Simulation summary

[r2SCAN] InGaZnO4 (amorphous, low density, 4.75 g/cm³), O atom (bonded to 1 In and 2 Zn; 2.84 Å from the defect) at an O vacancy holding two H (charge +2; as one H on metal and a hydroxyl; the missing O was bonded to 1 Ga and 2 Zn; nearest metals Ga at 1.8 Å, Zn at 2.5 Å, Zn at 2.8 Å, In at 3.1 Å and Ga at 3.7 Å) (remark: such values missed their lab check; a learned potential made the glass): ¹⁷O C_Q = 4.93 MHz, quadrupole asymmetry parameter η = 0.48
[LAK on r²SCAN geometries] amorphous In-Ga-Zn-O (In:Ga:Zn = 2:1:1), O atom (bonded to 2 In and 1 Ga at 1.96 to 2.11 Å), non-defective cell, melt-quench realization 4 (remark: such values missed their lab check; a learned potential made the glass; the sign means little, as η is near 1): ¹⁷O C_Q = -3.46 MHz
[LAK on r²SCAN geometries] amorphous Ga2O3, O atom (bonded to 3 Ga; 2.70 Å from the defect) at an O vacancy (charge 0; the missing O was bonded to 3 Ga; nearest metals Ga at 1.1 Å, Ga at 1.7 Å, Ga at 2.6 Å, Ga at 3.1 Å and Ga at 3.5 Å) (remark: such values missed their lab check; a learned potential made the glass): ¹⁷O C_Q = 5.36 MHz
[HSE06 on r²SCAN geometries] amorphous form of In2O3, O atom (bonded to 3 In; to 4 In without the defect; 3.29 Å from the defect) at an O vacancy (charge +2; the missing O was bonded to 3 In; nearest metals In at 2.1 Å, In at 2.5 Å, In at 3.3 Å, In at 3.4 Å and In at 3.5 Å) (remark: such values missed their lab check; a learned potential made the glass; includes a lasting rearrangement of the glass): ¹⁷O C_Q = -4.70 MHz
[LAK on r²SCAN geometries] amorphous In-Ga-Zn-O (In:Ga:Zn = 5:1:6), O atom (bonded to 1 In and 3 Zn; 2.51 Å from the defect) at an O vacancy holding one H (charge -1; as H on metal; the missing O was bonded to 2 In and 2 Zn; nearest metals In at 1.6 Å, In at 1.9 Å, In at 2.5 Å, Zn at 2.5 Å and Zn at 2.8 Å) (remark: such values missed their lab check; a learned potential made the glass; it may ionize in a larger cell; metals trap two of the electrons, and in HSE06 such forms are almost never as stable as charge +1; includes a lasting rearrangement of the glass): ¹⁷O C_Q = 2.17 MHz
[r2SCAN] amorphous In-Ga-Zn oxide (In:Ga:Zn = 2:1:2), O atom (bonded to 3 In; 2.73 Å from the defect) at interstitial H (charge +1; as a hydroxyl; nearest metals Ga at 2.3 Å, Ga at 2.3 Å, Zn at 2.7 Å, In at 2.8 Å and Zn at 3.0 Å) (remark: such values missed their lab check; a learned potential made the glass): ¹⁷O C_Q = 5.72 MHz, quadrupole asymmetry parameter η = 0.12
[HSE06 on r²SCAN geometries] amorphous In-Ga-Zn-O (In:Ga:Zn = 1:1:2), O atom (bonded to 1 In and 2 Zn; 3.06 Å from the defect) at an O vacancy holding two H (charge +2; as one H on metal and a hydroxyl; the missing O was bonded to 1 In and 3 Zn; nearest metals Zn at 2.0 Å, Zn at 2.0 Å, In at 2.1 Å, Zn at 2.4 Å and Zn at 3.6 Å) (remark: such values missed their lab check; a learned potential made the glass): ¹⁷O C_Q = 5.11 MHz
[HSE06 on r²SCAN geometries] amorphous In-Zn-O with In:Zn = 1:1, O atom (neighbours In at 2.14 Å (which has 6 O), In at 2.16 Å (6 O), In at 2.17 Å (6 O); 3.02 Å from the defect) at interstitial H (charge -1; as H on metal; nearest metals Zn at 1.7 Å, In at 1.8 Å, In at 3.1 Å, Zn at 3.1 Å and In at 3.3 Å) (remark: such values missed their lab check; a learned potential made the glass; usually not the lowest form at this charge; includes a lasting rearrangement of the glass): ¹⁷O C_Q = 3.75 MHz, quadrupole asymmetry parameter η = 0.66
[LAK on r²SCAN geometries] amorphous In-Ga-Zn oxide (In:Ga:Zn = 4:2:3), O atom (bonded to 4 In at 2.20 to 2.40 Å), defect-free, quenched sample 3 (remark: such values missed their lab check; a learned potential made the glass): ¹⁷O C_Q = -2.36 MHz
[LAK on r²SCAN geometries] amorphous In-Ga-O with In:Ga = 3:1, O atom (bonded to 4 In; 2.85 Å from the defect) at an O vacancy holding one H (charge -1; as H on metal; the missing O was bonded to 3 In and 1 Ga; nearest metals In at 2.0 Å, Ga at 2.1 Å, In at 2.5 Å, In at 3.3 Å and In at 3.6 Å) (remark: such values missed their lab check; a learned potential made the glass; it may ionize in a larger cell; metals trap two of the electrons, and in HSE06 such forms are almost never as stable as charge +1; includes a lasting rearrangement of the glass): ¹⁷O C_Q = -1.95 MHz
[LAK on r²SCAN geometries] amorphous In-Ga-Zn oxide (In:Ga:Zn = 1:3:6), O atom (bonded to 2 In and 2 Zn; 3.77 Å from the defect) at an O vacancy holding one H (charge -1; as H on metal; the missing O was bonded to 2 Ga and 2 Zn; nearest metals Ga at 1.3 Å, Zn at 1.8 Å, Zn at 2.0 Å, Zn at 3.1 Å and Ga at 3.6 Å) (remark: such values missed their lab check; a learned potential made the glass; metals trap two of the electrons, and in HSE06 such forms are almost never as stable as charge +1; includes a lasting rearrangement of the glass): ¹⁷O C_Q = 2.97 MHz
[r2SCAN] amorphous Ga-Zn-O with Ga:Zn = 2:1, O atom (bonded to 2 Ga and 1 Zn; 3.80 Å from the defect) at an O vacancy (charge 0; the missing O was bonded to 1 Ga and 2 Zn; nearest metals Zn at 1.3 Å, Ga at 1.8 Å, Zn at 2.8 Å, Ga at 3.0 Å and Zn at 3.1 Å) (remark: such values missed their lab check; a learned potential made the glass; includes a lasting rearrangement of the glass): ¹⁷O C_Q = 4.67 MHz, quadrupole asymmetry parameter η = 0.36
[r2SCAN] amorphous In-Ga-Zn-O (In:Ga:Zn = 3:1:2), O atom (bonded to 1 In, 1 Ga and 1 Zn at 1.80 to 2.07 Å), non-defective cell, melt-quench realization 3 (remark: such values missed their lab check; a learned potential made the glass): ¹⁷O C_Q = 4.94 MHz, quadrupole asymmetry parameter η = 0.22
[HSE06 on r²SCAN geometries] amorphous In-Ga oxide (In:Ga = 1:1), O atom (of a hydroxyl; neighbours Ga at 1.88 Å (which has 4 O), Ga at 2.12 Å (5 O), In at 2.39 Å (6 O); H at 0.999 Å; 1.0 Å from the defect) at interstitial H (charge +1; as a hydroxyl; nearest metals Ga at 2.3 Å, Ga at 2.3 Å, Ga at 2.5 Å, Ga at 2.9 Å and In at 3.2 Å) (remark: such values missed their lab check; a learned potential made the glass; the sign means little, as η is near 1): ¹⁷O C_Q = -5.03 MHz, quadrupole asymmetry parameter η = 0.90
[LAK on r²SCAN geometries] amorphous In-Ga-Zn-O (In:Ga:Zn = 1:2:1), O atom (bonded to 1 In, 2 Ga and 1 Zn; 3.71 Å from the defect) at an O vacancy holding one H (charge -1; as H on metal; the missing O was bonded to 1 In, 2 Ga and 1 Zn; nearest metals Ga at 1.8 Å, In at 2.0 Å, In at 2.2 Å, Zn at 2.5 Å and In at 3.2 Å) (remark: such values missed their lab check; a learned potential made the glass; the structure isn't a minimum in HSE06; metals trap two of the electrons, and in HSE06 such forms are almost never as stable as charge +1): ¹⁷O C_Q = 4.04 MHz
[LAK on r²SCAN geometries] amorphous In-Ga-Zn oxide (In:Ga:Zn = 2:2:1), O atom (bonded to 3 In and 1 Ga at 1.84 to 2.34 Å), defect-free, quenched sample 7 (remark: such values missed their lab check; a learned potential made the glass): ¹⁷O C_Q = -2.24 MHz